Calculated properties

cubic TaN
functional: LDA
volumetric mass density: 15.63 g/cm3
average nearest-neighbour interatomic distance: 2.180 Å
unit-cell parameter a: 4.359 Å
average of the 6 shortest interatomic distances from the Ta site: 2.180 Å
lab value: density 15.6 g/cm³ (δ, fcc), a = 4.336 Å (δ, fcc)